formula	symmetry	case	functional	remark	result
PtNiLa$_2$O$_6$	C2/m, #12	Al atom occupying a Ni lattice site (AlNi), substituted fraction x = 1/4	r²SCANh	not the ground state	calculated largest eigenvalue gap in the neighborhood of the Fermi level 1.901 eV; net spin magnetization integrated over the cell 5 μB; largest atomic spin magnetic moment 1.675 μB
HMnNiO$_3$	Cmc2$_1$, #36	-	r²SCAN	-	calculated largest eigenvalue gap in the neighborhood of the Fermi level 1.609 eV; calculated energy gap between occupied and unoccupied states 1.609 eV
AlGaScN$_3$	Cmc2$_1$, #36	neutral N vacancy (VN) (next to 2 Al and 2 Ga), periodic cell with 24 atoms	HSE	-	calculated largest eigenvalue gap in the neighborhood of the Fermi level 2.081 eV; calculated energy gap between occupied and unoccupied states 0.000 eV
Cu$_2$Ba$_2$SSe$_2$	C2/m, #12	Mg atom occupying a Cu lattice site (MgCu), substituted fraction x = 1/8	HSE	-	calculated largest eigenvalue gap in the neighborhood of the Fermi level 1.888 eV; calculated energy gap between occupied and unoccupied states 0.000 eV